CdHg₃ZnS₅ in #44, at 2 GPa
functional: Stillinger-Weber (force field)
lowest zone-centre optic mode frequency (negative when imaginary): 44.84 1/cm

zinc-blende ZnSe in #216, +3% uniaxial strain along [001]
functional: SOGGA
lowest zone-centre optic mode frequency (negative when imaginary): 209.2 1/cm

W₃SiGe₅ in #5, +1.8% shear strain between [001] and [010]
functional: DFT (r2SCAN)
lowest zone-centre optic mode frequency (negative when imaginary): 117.3 1/cm

BCT-ZnO
functional: r2SCAN+D3(BJ)-ATM
lowest zone-centre optic mode frequency (negative when imaginary): 46.43 1/cm